crystal; space group; theory; result
Sc4S3; Cmmm; r²SCAN; "critical temperature for superconductivity with Coulomb parameter μ* = 0.10 0.44 K; critical temperature for superconductivity with Coulomb parameter μ* = 0.16 0.00 K"
rhombohedral Ba6Ni5O15; R32; PBEsol+U; "k²_max (thickness-shear mode) 0.7 %; maximum e31,f 0.33 C/m2; energy harvesting figure of merit in the optimum orientation 0.8 GPa"
rhombohedral Ba3Sc4O9; R-3; r²SCAN; "mean coefficient of linear thermal expansion at 100 K 5.7 ppm/K; mean coefficient of linear thermal expansion at 200 K 9.0 ppm/K; mean coefficient of linear thermal expansion at 300 K 10.4 ppm/K; mean coefficient of linear thermal expansion at 400 K 11.2 ppm/K; mean coefficient of linear thermal expansion at 500 K 11.5 ppm/K; mean coefficient of linear thermal expansion at 700 K 11.9 ppm/K"
hexagonal Nb7Ru6B8; P6/m; r²SCAN; "avg. on-site spring constant k of Nb 286 N/m; avg. on-site spring constant k of Ru 243 N/m; avg. on-site spring constant k of B 194 N/m"